Simulation summary

r²SCAN+rVV10 predicts that LiCl (space group I-43d) has a formation energy of -2.05 eV/atom. Measurements on LiCl (cubic, Fm-3m) find a formation enthalpy of -408.4 kJ/mol (298 K). r2SCAN gives Sr₅PtC₂S₂ (space group C2/m) a formation energy of -1.21 eV/atom. r2SCAN gives W2FeSn (space group P-4m2) a formation energy of 0.08 eV/atom. r2SCAN predicts that SrMoO3 (space group Imma) has a formation energy of -2.64 eV/atom. As measured, SrMoO3 (Pm-3m) has a formation enthalpy of -306 kcal/mol (298 K). r2SCAN gives ScIn₂N₃ (space group Cm) a formation energy of -0.70 eV/atom. r²SCAN+rVV10 predicts that BiGaZrO₅ (space group P2₁/c) has a formation energy of -2.48 eV/atom. r²SCAN+rVV10 predicts that NbCo2 (space group I4/mmm) has a formation energy of -0.03 eV/atom. Experimentally, NbCo2 (Fd-3m) has a formation enthalpy of -13.7 kcal/mol (298 K). r2SCAN gives SrCr3Si (space group P21/m) a formation energy of -0.11 eV/atom.